DFT results

When Pd on the Mg site (Pd_Mg) in Zn7MgSe8 (F-43m, No. 216) (an ordered alloy) is calculated with DD-RSH-CAM, the emission width at 300 K (hole capture at charge -1) is 0.29 eV.

When Mo_2 cluster on monolayer MoTe2 (lowest form found, unreacted with the surface) is calculated with HSE06+D3(BJ)//r2SCAN+rVV10 (remark: the same calculation in r2SCAN+rVV10 missed its lab check; the cluster lies on the sheet's other side; rests on an intact structure that is metastable against reacting with the surface), the binding energy per atom against free atoms (positive if bound) is 2.59 eV.